rev-vdW-DF2 predicts that the reaction W(C6H6)2(g) + 12 HCOOH(g) → W(s) + 24 CO(g) + 18 H2(g) (remark: this method missed its lab check, putting depositions too far uphill) has an electronic energy change of the reaction, ΔE of 27.21 eV, a Δ_rG at 200 °C, p_i = 1 bar for every gas of 2.98 eV, a Δ_rG at 300 °C, p_i = 1 bar for every gas of -1.08 eV and a Δ_rG at 400 °C, p_i = 1 bar for every gas of -5.16 eV.